CrInCl$_{2}$F in P4/mmm
functional: r²SCAN+U
energy above hull: 23 meV/atom
density: 4.00 g/cm³

AlGa$_{2}$Y$_{2}$ in P4/mbm
functional: r²SCAN
absorption of a small sphere in water (400 to 700 nm): 14 μm²/μm³
absorption of a small sphere in water (700 to 1350 nm): 5.7 μm²/μm³

NiV$_{2}$N$_{2}$H$_{6}$O$_{6}$ in Pnma
functional: r²SCAN+U
nearest neighbours (N–H): 1.02 Å
nearest neighbours (V–O): 1.64 Å
nearest neighbours (Ni–N): 2.06 Å

Re$_{3}$Cu$_{4}$CaSr$_{8}$O$_{24}$ in Pm-3m
functional: r²SCAN+U
other spins edge below the valence band top: 0.03 eV
other spins edge above the conduction band bottom: 0.21 eV

ZnY$_{3}$N in Pm-3m
functional: r²SCAN
remark: metallic, and in good metals electrons carry most of the heat
bulk over shear modulus: 1.32
longitudinal sound speed: 5.74 km/s
transverse sound speed: 3.53 km/s
mean sound speed: 3.89 km/s
Debye temperature: 416 K
minimum lattice thermal conductivity: 0.92 W/(m K)

CuTc$_{3}$Ce$_{2}$ in C2/m
functional: r²SCAN
resistivity times mean free path along worst axis: 18.6 ×10⁻¹⁶ Ω m²

NbBa$_{3}$As$_{3}$O in Pnma
functional: r²SCAN+rVV10
bulk modulus: 42 GPa

lanthanum chloromolybdate in C2/m
functional: r²SCAN
mean electron effective mass: 1.70 m_e

WTiNiO$_{6}$ in P-31c
functional: r²SCAN+U
electron mass (in the ab plane): 3.7 m_e
electron mass (along c): 3.0 m_e

Sc$_{3}$SeS$_{2}$ in Immm
functional: r²SCAN
plasma frequency: 5.14 eV
rms Fermi velocity: 6.00 ×10⁵ m/s
resistivity times mean free path: 11.9 ×10⁻¹⁶ Ω m²
lowest plasma frequency: 3.72 eV
highest plasma frequency: 6.15 eV
resistivity times mean free path along best axis: 8.82 ×10⁻¹⁶ Ω m²

Cu$_{4}$Sb in I4/m
functional: r²SCAN
shear modulus: 27.9 GPa
Young's modulus: 77.7 GPa
Poisson ratio: 0.39
density: 9.06 g/cm³
hydrostatic bulk modulus: 121 GPa
universal anisotropy index: 2.1

BaAg2MgV2O8 in P-3
functional: r²SCAN
mean Bader charge (Ag): 0.68 e
mean Bader charge (Ba): 1.66 e
mean Bader charge (Mg): 1.77 e
mean Bader charge (V): 2.22 e
mean Bader charge (O): -1.16 e